Simulation summary

## Nb2In [I4/mmm], Cr substituting for Nb, 1 in 18
HSE06 results
DOS within ~0.4 eV of EF: 0.522 states/eV per atom